Calculated properties

Q: What does transition-state theory on ωB97M-V//r2SCAN+rVV10 with a CCSD(T) cluster correction give for the reaction H* + H* → H2(g) (recombinative desorption; both atoms leave one Si atom) with both atoms from the first of two neighbouring top atoms that aren't dimerised (SiH-H and SiH-H) on hydrogen-passivated silicon (001) 2×1 surface at −1.5% strain parallel to the surface (in-plane supercell area 2.29 nm²) (remark: r2SCAN+rVV10 missed its lab check on barriers; a higher saddle may lie on the way)?
A: The log10 k (k in s⁻¹) at 400 °C is -1.6, the log10 k (k in s⁻¹) at 600 °C is 2.2, the log10 k (k in s⁻¹) at 800 °C is 4.6 and the log10 k (k in s⁻¹) at 1000 °C is 6.3.

Q: What does transition-state theory on rev-vdW-DF2//r2SCAN+rVV10 give for the reaction O-SiH2(NHtBu)* + H2O + H2O → O-SiH2(OH)* + tBuNH2 + H2O (co-reactant's ligand exchange; following O-H* + SiH2(NHtBu)2 → O-SiH2(NHtBu)* + tBuNH2; the grafted Si is bonded to one O of the surface) on OH-terminated α-cristobalite SiO2(101), 4.9 single SiOH/nm² (in-plane supercell area 1.63 nm²) (remark: r2SCAN+rVV10 missed its lab check on barriers; a higher saddle may lie on the way; a lower path may exist; the products lie above the transition state)?
A: The log₁₀ of the first-order rate constant for reaction from the adsorbed state, in s⁻¹, at 100 °C is 0.2, the log₁₀ of the first-order rate constant for reaction from the adsorbed state, in s⁻¹, at 200 °C is 2.6, the log₁₀ of the first-order rate constant for reaction from the adsorbed state, in s⁻¹, at 300 °C is 4.0 and the log₁₀ of the first-order rate constant for reaction from the adsorbed state, in s⁻¹, at 400 °C is 5.1.